TASK predicts that V_Al near the Si3N4/Al0.25Ga0.75N interface on the polar faces of Al0.25Ga0.75N (at 5.8 Å into Al0.25Ga0.75N off interface 1, the Al0.25Ga0.75N (0001) metal-polar face bordering Si3N4, with bonds to 4 N) (remark: one site in one model; the same calculation in HSE06 missed its lab check) has a transition level above valence band of Al0.25Ga0.75N (0/-1) of 1.20 eV and a transition level above valence band of Al0.25Ga0.75N (-1/-2) of 1.13 eV.
HISS predicts that interstitial O near the interface of Al2O3 on Al0.25Ga0.75N(0001) (3.8 Å into the amorphous Al2O3 from interface 1, the Ga face, (0001), of Al0.25Ga0.75N against Al2O3, bonded to 2 Al + 1 O at charge 0, bonded to 3 Al at charge -2) (remark: one site in one model; a metastable level in HSE06; the same calculation in HSE06 missed its lab check) has a transition level above valence band of Al0.25Ga0.75N (0/-1) of 2.23 eV and a transition level above valence band of Al0.25Ga0.75N (-1/-2) of 1.62 eV.
hybrid DFT (HSE06) gives the Ga_Si defect near the interface of SiO2 with the polar faces of Al0.25Ga0.75N (1.8 Å on the a-SiO2 side of interface 1, Al0.25Ga0.75N(0001) metal face, site bonded to 4 O atoms) (remark: one site in one model; involves a charge at which the stack's own anions bond to each other; this method missed its lab check) a transition level above valence band of Al0.25Ga0.75N (+1/0) of 0.74 eV, a transition level below conduction band of Al0.25Ga0.75N (+1/0) of 2.98 eV, a transition level above valence band of amorphous SiO2 (+1/0) of 1.74 eV and a transition level below conduction band of amorphous SiO2 (+1/0) of 5.74 eV.